Calculated properties

When trigonal Cd2Hg2S3Se (space group P3m1, trigonal) is calculated with r²SCAN, the lowest optical-branch frequency at the BZ center (negative for an imaginary mode) is 21.04 cm⁻¹, the average κL at 300 K is 1.554 W m-1 K-1, the lattice thermal conductivity κ⊥ (normal to c) at 300 K is 1.766 W m-1 K-1, the lattice thermal conductivity in the c direction at 300 K is 1.131 W m-1 K-1 and the isotopically pure lattice thermal conductivity κ_pure at 300 K, averaged over x, y and z is 1.568 W m-1 K-1.
We ran SevenNet-0+D3(BJ) (machine-learned potential) on γ-TaNO and found that its lowest optical-branch frequency at the BZ center (negative for an imaginary mode) is 62.97 cm⁻¹.
We ran r2SCAN+D3(BJ)-ATM on tetragonal NbLi3O4 (space group I4/mmm, tetragonal) ((110) in-plane biaxial strain of +0.75%) and found that its lowest optical-branch frequency at the BZ center (negative for an imaginary mode) is -144.8 cm⁻¹, its average ε∞ is 4.514 and its static refractive index n(0) averaged over directions is 2.125.
When monoclinic NbSrSbO6 (space group Cm, monoclinic) (using the BaNbSbO6 cell parameters) is calculated with r²SCAN, the lowest optical-branch frequency at the BZ center (negative for an imaginary mode) is 96.56 cm⁻¹, the average ε∞ is 3.560 and the static refractive index n(0) averaged over directions is 1.887.
When CaCuSb (space group P63/mmc) is calculated with GGA-PBEsol, the lowest optical-branch frequency at the BZ center (negative for an imaginary mode) is 36.30 cm⁻¹.
When triclinic Ge3Se4O2 (space group P1, triclinic) ((010) biaxial strain, ε∥ = +2.4%, ε⊥ = 0) is calculated with r²SCAN, the lowest optical-branch frequency at the BZ center (negative for an imaginary mode) is 46.07 cm⁻¹, the average ε∞ is 6.213 and the static refractive index n(0) averaged over directions is 2.493.
When GeSb4STe6 (space group P-3m1) is calculated with rVV10, the lowest optical-branch frequency at the BZ center (negative for an imaginary mode) is 14.73 cm⁻¹.
We ran HSE on monoclinic ZnNi4Sb (space group C2/m, monoclinic) and found that its lowest optical-branch frequency at the BZ center (negative for an imaginary mode) is 46.63 cm⁻¹.
We ran GGA-PBEsol on tetragonal IrLaYSr2 (space group P4/mmm, tetragonal) and found that its lowest optical-branch frequency at the BZ center (negative for an imaginary mode) is 44.07 cm⁻¹.
When tetragonal ScSbSe (space group P4/nmm, tetragonal) (uniaxial [001] strain of +4.5%, laterally clamped) is calculated with GGA-PBEsol, the lowest optical-branch frequency at the BZ center (negative for an imaginary mode) is 45.26 cm⁻¹.
When monoclinic TaVGe4 (space group C2/m, monoclinic) (at a pressure of 10 GPa) is calculated with r²SCAN, the lowest optical-branch frequency at the BZ center (negative for an imaginary mode) is 147.5 cm⁻¹.
We ran GGA-PBEsol on tetragonal ordered GaP0.8As0.2 (space group I-4, tetragonal) and found that its lowest optical-branch frequency at the BZ center (negative for an imaginary mode) is 102.7 cm⁻¹, its average ε∞ is 11.14, its average κL at 300 K is 45.56 W m-1 K-1, its lattice thermal conductivity κ⊥ (normal to c) at 300 K is 45.63 W m-1 K-1, its lattice thermal conductivity in the c direction at 300 K is 45.42 W m-1 K-1 and its isotopically pure lattice thermal conductivity κ_pure at 300 K, averaged over x, y and z is 47.46 W m-1 K-1.
We ran GGA-PBEsol on SrTiNiAs2 (space group I-4m2) and found that its lowest optical-branch frequency at the BZ center (negative for an imaginary mode) is 94.29 cm⁻¹.
When Ta2Nb2CN (space group P3m1) (+2% biaxial strain in the (11-20) plane, other dimensions held) is calculated with PET-OMat-S (machine-learned potential), the lowest optical-branch frequency at the BZ center (negative for an imaginary mode) is 46.16 cm⁻¹.
We ran HSE on tetragonal RhTi2 (space group I4/mmm, tetragonal) ((100) in-plane biaxial strain of +1%) and found that its lowest optical-branch frequency at the BZ center (negative for an imaginary mode) is 170.8 cm⁻¹.
We ran r²SCAN on tetragonal Pd2PtSc (space group P4/mmm, tetragonal) and found that its lowest optical-branch frequency at the BZ center (negative for an imaginary mode) is 124.2 cm⁻¹.
When cubic LiPd7 (space group Fm-3m, cubic) is calculated with GFN1-xTB (tight binding), the lowest optical-branch frequency at the BZ center (negative for an imaginary mode) is 76.15 cm⁻¹.
We ran MACE-MPA-0 (machine-learned potential) on orthorhombic CuSbS (space group Pmn21, orthorhombic) and found that its lowest optical-branch frequency at the BZ center (negative for an imaginary mode) is 54.62 cm⁻¹.
When rhombohedral SnIn2S (space group R-3m, rhombohedral) is calculated with r²SCAN, the lowest optical-branch frequency at the BZ center (negative for an imaginary mode) is 69.52 cm⁻¹.
We ran PET-OMat-S (machine-learned potential) on tetragonal ZnMgLi2As2 (space group P-4m2, tetragonal) and found that its lowest optical-branch frequency at the BZ center (negative for an imaginary mode) is 101.9 cm⁻¹.
When rhombohedral WY6O12 (space group R-3, rhombohedral) (-1.2% uniaxial deformation along [0001]) is calculated with GGA-PBEsol, the lowest optical-branch frequency at the BZ center (negative for an imaginary mode) is 110.0 cm⁻¹.
We ran GGA-PBEsol on monoclinic Bi2HgInSb2 (space group Pm, monoclinic) and found that its lowest optical-branch frequency at the BZ center (negative for an imaginary mode) is 23.87 cm⁻¹.
When CsRbH2S2 (space group Pm) (+1.5% biaxial strain in the (100) plane, other dimensions held) is calculated with r²SCAN, the lowest optical-branch frequency at the BZ center (negative for an imaginary mode) is 30.29 cm⁻¹.
We ran GGA-PBEsol on MgB2GeO6 (space group R-3) and found that its lowest optical-branch frequency at the BZ center (negative for an imaginary mode) is 260.2 cm⁻¹, its average ε∞ is 3.373, its average κL at 300 K is 16.93 W m-1 K-1, its lattice thermal conductivity κ⊥ (normal to c) at 300 K is 19.50 W m-1 K-1, its lattice thermal conductivity in the c direction at 300 K is 11.80 W m-1 K-1 and its isotopically pure lattice thermal conductivity κ_pure at 300 K, averaged over x, y and z is 17.66 W m-1 K-1.